First-principles data

Compound, Symmetry, Case, Functional, Remark, Result
SiH3(NMe2) adsorbed on bare anatase TiO2(001), -, "coverage 0.78 per nm², intact", ωB97M-V//r²SCAN+rVV10, "not checked against measurements; the real surface's reconstruction is left out; the surface is metastable, as it has a lower form", ΔE_ads (negative means binding) -2.26 eV
zinc blende Ge₀.₅Si₀.₅, -, "Fe(Si) defect, ordered model, charge -2, 4 unpaired electrons, no free-carrier scattering", HSE06 (partly with r²SCAN force constants) + T-matrix and Boltzmann transport, "the same calculation in r2SCAN missed its lab check on dopants that give free carriers; leaves out scattering by the defect's spin or reorientation; the real, disordered material conducts heat much less well", "κL at 300 K with 1 × 10¹⁷ defects/cm³ 132 W m-1 K-1; phonon heat conductivity for 1 × 10¹⁸ defects per cubic centimetre at 300 K 124 W m-1 K-1; κL at 300 K with 1 × 10¹⁹ defects/cm³ 93.3 W m-1 K-1; lattice thermal conductivity κL (300 K, 1e20 defects/cm³) 46.1 W m-1 K-1; phonon thermal conductivity at 300 K and a defect density of 1 × 10²¹ cm⁻³ 16.5 W m-1 K-1"
silicon, -, "N(Si)–S(Si), charge 0, spin 1/2, about C3v symmetry, nucleus: S with 3 Si at 2.31 Å, part of the defect, 2.31 Å from the atom with the most spin", DD-PBE0 on HSE06 geometries, the cell is far too small for this state; sensitive to the k-mesh; the isotropic part lacks core polarization, isotropic ³³S hyperfine constant 126 MHz; anisotropic ³³S hyperfine parameter b (A∥ = a + 2b) 1.02 MHz
transition state for diffusion of Cl into the Si-terminated C49-TiSi2(021) surface, -, "axes a < c < b, 1.2 Cl atoms/nm², between its most stable site on the surface and that up to 2.37 Å deep", rev-vdW-DF2, the real surface would probably be partly covered by its own adatoms; the saddle leads to a state with a displaced host atom, signed vertical distance of Cl above the clean slab's top atoms -2.27 angstrom; shortest Cl–Si distance 2.11 angstrom; shortest Cl–Ti distance 2.34 angstrom; QTAIM charge of Cl -0.97 e
β-Ga2O3, C2/m, "Sn on Ga's site next to a vacancy of Ga, charge 0, spin 1, on the Ga site with 4 O at a mean 1.84 Å and the Ga site with 4 O at a mean 1.84 Å, about C2h symmetry, nucleus: O with 4 Ga at 1.88 to 2.10 Å, 2.77 Å from the atom with the most spin, mean of 4 alike", DFT-HSE06, -, atomic p spin population ρp (PAW sphere) 0.020 electrons
"amorphous multicomponent oxide with In, Ga and Zn cations in a mole ratio of 10:1:1", -, "O atom (bonded to 4 In; 3.84 Å from the defect) at an O vacancy holding one H (charge -1; as H on metal; the missing O was bonded to 2 In and 1 Ga; nearest metals In at 1.6 Å, In at 2.1 Å, Ga at 2.4 Å, Zn at 3.6 Å and In at 3.9 Å)", DFT-r2SCAN, "not checked against measurements; a learned potential made the glass; it may ionize in a larger cell; metals trap two of the electrons, and in HSE06 such forms are almost never as stable as charge +1; without the cell's charged background, about 0.2 eV higher per unit of positive charge; with the core hole its sign may differ", "O 1s binding energy shift in the initial-state approximation, relative to the O mean in the pristine film 0.11 eV; defect-induced initial-state shift in the O 1s binding energy of the same atom -0.03 eV"
Ni on the Cu site at the (112)[11̄0] symmetric tilt grain boundary in θ-CuAl₂, -, one solute atom per 0.83 nm², DFT-r2SCAN, not checked against measurements, "segregation energy at the most stable site, relative to a substitutional site in bulk CuAl₂ (negative = favorable segregation) -0.29 eV"
BN, F-43m, "Cu on B's site, net spin 2 μB at charge 0 and 1 μB at charge -1, in a metastable form at charge 0", DFT-HSE06, "the carrier changes its orbital on the way; from an extrapolated curve; such barriers missed their lab check, and real ones can be far lower", "classical h⁺ capture barrier (CCD curve crossing, q_initial = -1) 1.32 eV"